Simulation summary

rhombohedral YScO2 in R-3m / GAM / volume per atom 17 A^3/atom
orthorhombic HfSSe in Pnma / DFT (PBEsol) / volume per atom 21 A^3/atom
tetragonal Ti3MoCo2 in P4/mmm / SevenNet-0 (machine-learned potential) / volume per atom 14 A^3/atom
cubic Ba2IrO6 in Fm-3m / TM / volume per atom 15 A^3/atom